Task: estimate the the study of a defect (r2SCAN+rVV10, against HSE06's band edges, with one trapped carrier's self-interaction removed) result for a Ge(As) center in orthorhombic Al8As6S3 in #36.
Answer: formation energy of the defect with the Fermi level at mid-gap, under growth conditions that favour it 0.62 eV

Task: estimate the DFT-r2SCAN result for orthorhombic KMn6O18Sr5 in #63.
Answer: theoretical density 5.22 g/cm3, cohesive energy of the solid 5.14 eV/atom and D(EF) 0.457 per eV per atom